{"formula": "NiAlCo", "sg": "P3m1, trigonal", "case": "in the NiIrCo lattice", "xc": "DFT (PBEsol)", "DOS near EF (about ±0.4 eV) [states/eV per atom]": 1.113, "highest spin magnetic moment among all atomic sites [μB]": 1.241}
{"formula": "CoFe₂Pt", "sg": "P4/mmm, tetragonal", "xc": "DFT (PBEsol)", "remark": "not the ground state", "DOS near EF (about ±0.4 eV) [states/eV per atom]": 1.151, "highest spin magnetic moment among all atomic sites [μB]": 2.559}
{"formula": "CrZnSSe", "sg": "Cm, monoclinic", "xc": "DFT (PBEsol)", "remark": "not the ground state", "DOS near EF (about ±0.4 eV) [states/eV per atom]": 0.538, "highest spin magnetic moment among all atomic sites [μB]": 3.394}
{"formula": "NbTiN₂", "sg": "C2, monoclinic", "case": "in the HfTiN₂ lattice", "xc": "DFT (PBEsol)", "DOS near EF (about ±0.4 eV) [states/eV per atom]": 0.463}
{"formula": "BaCo₂AsPO₈", "sg": "R3, rhombohedral", "xc": "DFT (PBE)", "remark": "doubtful", "DOS near EF (about ±0.4 eV) [states/eV per atom]": 0.327, "near-EF spin polarization [%]": -99.59}
{"formula": "HfNbTi₂O₈", "sg": "Cmm2, orthorhombic", "case": "pressure: 10 GPa", "xc": "DFT-LDA", "remark": "doubtful", "DOS near EF (about ±0.4 eV) [states/eV per atom]": 0.359}
{"formula": "Ta₅VC₆", "sg": "P3̄m1, trigonal", "case": "uniaxially strained by -1.5% along [112̄0]", "xc": "DFT (PBE)", "DOS near EF (about ±0.4 eV) [states/eV per atom]": 0.364, "elastic strain energy [meV per atom]": 3.829, "uniaxial stress (+ tensile, − compressive) [GPa]": -7.332}
{"formula": "SbVS4", "sg": "P63/mmc", "case": "spins ferromagnetic", "xc": "DFT-LDA", "DOS near EF (about ±0.4 eV) [states/eV per atom]": 0.625, "near-EF spin polarization [%]": 30.29, "highest spin magnetic moment among all atomic sites [μB]": 0.944}
{"formula": "FeCl2", "sg": "C2/m", "case": "on the lattice of MnCl2", "xc": "DFT (PBE)", "remark": "doubtful", "DOS near EF (about ±0.4 eV) [states/eV per atom]": 0.943}
{"formula": "TiTaSi4", "sg": "Pm", "xc": "r2SCAN meta-GGA", "DOS near EF (about ±0.4 eV) [states/eV per atom]": 0.373}
{"formula": "Bi₃Sb₃Se₄S₂", "sg": "P3m1, trigonal", "case": "pressure: 4.5 GPa", "xc": "r2SCAN meta-GGA", "DOS near EF (about ±0.4 eV) [states/eV per atom]": 0.129}
{"formula": "Nb3W3C5", "sg": "Cm", "case": "+1.6% biaxial strain in the (001) plane, other dimensions held", "xc": "DFT (PBEsol)", "DOS near EF (about ±0.4 eV) [states/eV per atom]": 0.412}
{"formula": "ZrNb₅CN₅", "sg": "P4mm, tetragonal", "xc": "AM05", "DOS near EF (about ±0.4 eV) [states/eV per atom]": 0.449}
{"formula": "Pb₂Si₆C₇Ge", "sg": "P3m1, trigonal", "xc": "GFN1-xTB (tight binding)", "DOS near EF (about ±0.4 eV) [states/eV per atom]": 0.252}
{"formula": "NiCu₈Sb₃", "sg": "I4̄m2, tetragonal", "case": "+1% uniaxial deformation along [001], cell otherwise fixed", "xc": "DFT (PBEsol)", "DOS near EF (about ±0.4 eV) [states/eV per atom]": 0.376, "elastic strain energy [meV per atom]": 0.598, "uniaxial stress (+ tensile, − compressive) [GPa]": 1.768}
{"formula": "WC₂SiO₈", "sg": "Pm, monoclinic", "xc": "DFT (PBEsol)", "remark": "doubtful: a missing or small moment may come from starting with too little spin, or none", "DOS near EF (about ±0.4 eV) [states/eV per atom]": 0.178}